hybrid DFT (HSE06) predicts that Cs3(NO2)2(N3) in Imm2 has a calculated least direct gap of 4.43 eV, a density of 2.78 g/cm³ and an energy above competing phases of 46 meV/atom.
DFT (r2SCAN) gives Ag1 N1 O3 in #40 a calculated band gap of 2.43 eV.
r²SCAN+U predicts that huntite-type LaFe₃(BO₃)₄ has a density of 4.36 g/cm³ and an energy above competing phases of 15 meV/atom.
DFT (r2SCAN) predicts that Ag3 O4 P1 in #160 has a formation energy of -1.20 eV/atom. Experimentally, Ag3 O4 P1 (cubic, P-43n) has a formation enthalpy of -990 kJ/mol (298 K).
DFT (r2SCAN) gives Br1 O12 P3 Sr5 in #176 a magnetic moment of 0.00 μB/atom.
DFT (r2SCAN) predicts that Au1 Br3 Ce4 N4 in #99 has a bulk modulus of 42 GPa.
DFT (r2SCAN) predicts that Li2 Mn1 S4 Sn1 in #7 has a formation energy of -1.08 eV/atom.
DFT (r2SCAN) gives Ba1 S6 V3 in #2 a magnetic moment of 0.50 μB/atom.